DFT results

| Crystal | Space group | System | Theory | Result | measured |
|---|---|---|---|---|---|
| WS2 (tungsten disulfide) | #194 | -1% biaxial strain in the (0001) plane | PET-OMat-S+D3(BJ) (machine-learned potential) | lowest optical-branch frequency at the BZ center (negative for an imaginary mode) 22.65 1/cm | - |
| PbSi7C8 | #156 | - | MACE-MPA-0 (machine-learned potential) | lowest optical-branch frequency at the BZ center (negative for an imaginary mode) 57.99 1/cm | - |
| MgCdZn2O4 | #38 | -1.2% biaxial strain in the (001) plane | GGA-PBE | lowest optical-branch frequency at the BZ center (negative for an imaginary mode) 50.25 1/cm | - |
| zircon-type lutetium orthovanadate | - | +4.5% uniaxial strain along [001] | PET-OMat-S (machine-learned potential) | lowest optical-branch frequency at the BZ center (negative for an imaginary mode) 76.00 1/cm | - |
| Sc2PbZrO6 | #123 | - | SevenNet-0 (machine-learned potential) | lowest optical-branch frequency at the BZ center (negative for an imaginary mode) -280.7 1/cm | - |
| theta-CuGa2 | - | +3% biaxial strain in the (001) plane | GGA-PBEsol | lowest optical-branch frequency at the BZ center (negative for an imaginary mode) 71.49 1/cm | - |
| TaVC2 | #166 | - | GGA-PBEsol | lowest optical-branch frequency at the BZ center (negative for an imaginary mode) 130.3 1/cm | - |
| LaPtSb | #187 | - | GGA-PBEsol | lowest optical-branch frequency at the BZ center (negative for an imaginary mode) -39.84 1/cm | - |
| ZnCdGe2O6 | #146 | - | MACE-MPA-0 (machine-learned potential) | lowest optical-branch frequency at the BZ center (negative for an imaginary mode) 85.33 1/cm | - |
| CdZnS2 | #115 | on the lattice of CdZnSe2 | GGA-PBEsol | lowest optical-branch frequency at the BZ center (negative for an imaginary mode) 72.49 1/cm | - |
| LaSbTe3 | #11 | - | MACE-MPA-0 (machine-learned potential) | lowest optical-branch frequency at the BZ center (negative for an imaginary mode) -31.70 1/cm | - |
| Cs2InYBr6 | #225 | on the lattice of Cs2NaYBr6 | GGA-PBE | lowest optical-branch frequency at the BZ center (negative for an imaginary mode) -41.69 1/cm | - |
| Ba3ZrSn2O9 | #123 | - | SevenNet-l3i5 (machine-learned potential) | lowest optical-branch frequency at the BZ center (negative for an imaginary mode) 72.24 1/cm | - |
| LiMg2Pt | Fm-3m | +2% biaxial strain in the (111) plane, other dimensions held | PET-OMAD-S (machine-learned potential) | lowest optical-branch frequency at the BZ center (negative for an imaginary mode) 135.5 1/cm | - |
| TaWAs2 | #25 | - | r²SCAN | lowest optical-branch frequency at the BZ center (negative for an imaginary mode) 77.66 1/cm | - |
| Mg6GaSb | #25 | - | PET-OMAD-S (machine-learned potential) | lowest optical-branch frequency at the BZ center (negative for an imaginary mode) 63.51 1/cm | - |
| HgCd3S3Se | #156 | - | Stillinger-Weber (force field) | lowest optical-branch frequency at the BZ center (negative for an imaginary mode) 49.56 1/cm | - |
| rocksalt scandium nitride | - | +2.25% shear strain between [001] and [110] | PET-OMAD-S (machine-learned potential) | lowest optical-branch frequency at the BZ center (negative for an imaginary mode) 339.9 1/cm | - |
| WMoS2Te2 | #187 | +1% uniaxial strain along [0001] | PBE+D3(BJ) | lowest optical-branch frequency at the BZ center (negative for an imaginary mode) 32.65 1/cm | - |
| Ru3ZnN | Pm-3m | - | PET-OMat-S (machine-learned potential) | lowest optical-branch frequency at the BZ center (negative for an imaginary mode) 51.90 1/cm | - |
| SnSiC2 | #186 | - | GGA-PBE | lowest optical-branch frequency at the BZ center (negative for an imaginary mode) 83.81 1/cm | - |
| KLaCr2O6 | #123 | - | GGA-PBE | lowest optical-branch frequency at the BZ center (negative for an imaginary mode) 72.95 1/cm | - |
| 4H-silicon carbide | - | at 8 GPa | GGA-PBEsol | lowest optical-branch frequency at the BZ center (negative for an imaginary mode) 188.1 1/cm; mean high-frequency relative permittivity 7.128 | SiC (4H, P63mc) at ambient pressure: electronic permittivity = 6.56 (in the basal plane) |
| AlN | P63/mmc | -0.75% uniaxial strain along [11-20] | MEAM (force field) | lowest optical-branch frequency at the BZ center (negative for an imaginary mode) 160.4 1/cm | - |
| TaRuP2 | #25 | - | PET-MAD-S 1.6 (machine-learned potential) | lowest optical-branch frequency at the BZ center (negative for an imaginary mode) 106.2 1/cm | - |
| SnSi4C5 | R3m | - | PET-OMAD-S+D3(BJ) (machine-learned potential) | lowest optical-branch frequency at the BZ center (negative for an imaginary mode) 98.44 1/cm | - |
| Pb2ZrTiO6 | Pmm2 | - | SevenNet-0 (machine-learned potential) | lowest optical-branch frequency at the BZ center (negative for an imaginary mode) 44.61 1/cm | - |
| HfAsI | #156 | +2% biaxial strain in the (0001) plane | PBE+D3(BJ) | lowest optical-branch frequency at the BZ center (negative for an imaginary mode) 75.84 1/cm; mean high-frequency relative permittivity 11.63 | - |
| SnGe3 | P3m1 | +3% shear strain between [1-100] and [11-20] | GGA-PBEsol | lowest optical-branch frequency at the BZ center (negative for an imaginary mode) 36.63 1/cm | - |
| Sc2InAlN4 | #65 | - | PET-OMat-S (machine-learned potential) | lowest optical-branch frequency at the BZ center (negative for an imaginary mode) 125.3 1/cm | - |
| Sr2BiTaO6 | P4/mmm | - | SevenNet-0 (machine-learned potential) | lowest optical-branch frequency at the BZ center (negative for an imaginary mode) -222.2 1/cm | - |
| Bi2S3 (bismuth sulfide) | #166 | - | rev-vdW-DF2 | lowest optical-branch frequency at the BZ center (negative for an imaginary mode) 41.83 1/cm | - |